1. aqueous-phase [Ag(C3H3N2)2]−, linear, singlet, ligand bound by 2 ring N; ligand, in any protonation state: pyrazole: B3LYP-D4/C-PCM with 12 explicit outer waters average Ag–N(ring) bond length 2.082 Å, number of hydrogen bonds accepted from the solute by outer-shell water molecules 0.00, number of hydrogen bonds accepted from outer-sphere water molecules 6